Computed values

formula; symmetry; system; functional; remark; result; experiment
(110)-oriented Rh8Sn surface; I4/mmm; thickness t = 11.5 Å; HSE06; -; average DOS within approximately ±0.2 eV of the Fermi level 0.986 states/eV per atom; -
Al2AsCuSe2; I-4m2; substitutional Bi impurity at the Se site (BiSe), 1-in-10 replacement; LDA; -; "cell spin magnetic moment 0.991 μ_B; largest local spin magnetic moment μ_spin 0.400 μ_B"; -
AsCo2MgP; Fmm2; -; r2SCAN; -; "average DOS within approximately ±0.4 eV of the Fermi level 0.596 states/eV per atom; Voigt–Reuss–Hill shear modulus 52.75 GPa; Hill-averaged Young's modulus 140.8 GPa; enthalpy of mixing ΔH_mix from the I4/mmm end members MgCo2P2 and MgCo2As2 26.00 meV atom⁻¹; νH 0.334; longitudinal wave velocity of the polycrystalline aggregate 5.916 km s⁻¹"; -
Ca2IrB; R3m; Al substituting for B, 1 in 13; BEEF-vdW; -; average DOS within approximately ±0.4 eV of the Fermi level 0.586 states/eV per atom; -
BaCdBiF; P4/nmm; (100) surface, 9.3 Å film; r2SCAN+D3(BJ); -; calculated minimum direct band gap 0.803 eV; -
Ag5Nb2S8Zn; C222; distant dopant pair; PET-OMat-S+D3(BJ) (machine-learned potential); -; pair association energy (negative favors association) 0.442 eV; -
(100)-oriented Al2BaPt2 surface; P4/nmm; thickness t = 4.4 Å; r2SCAN; -; surface energy γ 0.83 J/m2; -
As2LaMg2; P-3m1; substitutional K impurity at the La site (KLa), 1-in-9 replacement; WC; -; average DOS within approximately ±0.4 eV of the Fermi level 0.318 states/eV per atom; -
Ca2PPt; -; thin (010)-oriented layer, thickness t ≈ 9 Å (ordered-cell indices), Ba substitution at the outermost Ca sites; HISS; -; calculated bandgap 0.00 eV; -
Pt3Ag2; -; (0001) film, about 12 Å thick, with Cu for the outermost Pt; HSE12s; -; calculated bandgap 0.00 eV; -
Ca2Cu3Ge; P63/mmc; substitutional Si impurity at the Ge site (SiGe), 1-in-6 replacement; r2SCAN; -; substitution energy 0.10 eV; -
H6SeSBr2; R3m; -; rev-vdW-DF2; doubtful: it relaxed to a cell whose proportions differ from the given one's by over 8%; CBM effective mass 0.54 m0; -
(110)-oriented BeS2Zn surface; I-42d; thickness t = 7.2 Å; r2SCAN; -; valence band maximum below the vacuum level 6.62 eV; -
Ca2F2S; P-3m1; -; PET-MAD-S 1.6 (machine-learned potential); -; volume per atom 17.3 Å^3/atom; -
AuCo4Nb; F-43m; neutral Au antisite on the Nb site (AuNb), pure-element reservoirs, 24-atom supercell; r2SCAN+rVV10; doubtful: it includes the strain energy of another functional's geometry; formation energy 1.06 eV; -
Cu2Sb-type manganese aluminum germanide; P4/nmm; -; MS-PBEl; -; "average DOS within approximately ±0.4 eV of the Fermi level 0.306 states/eV per atom; electron spin polarization in an energy window around EF 19.47 %; largest local spin magnetic moment μ_spin 2.213 μ_B"; ordered moment = 1.7 μB (Cu2Sb type, for Mn, M(I) site)